First-principles data

At the DFT (r2SCAN) level, Ca2OBr2 (space group Ibam) shows a volumetric mass density of 3.56 g cm⁻³, a ΔE vs. competing phases of 23 meV/atom and an atomization energy per atom of 4.59 eV per atom.